DFT results

Within DFT (r2SCAN), MoNi3Pt12 in P4/mmm is found to have an electronic density of states N(E_F) with SO coupling of 1.12 per eV per atom.